[PBE] Sr2MnO4, (001)-cut slab, about 12 Å thick, with Pb for the outermost Sr: magnetic moment per atom = 0.43 μB/atom
[PBEsol] alpha-MoSi2: calculated energy band gap = 0.00 eV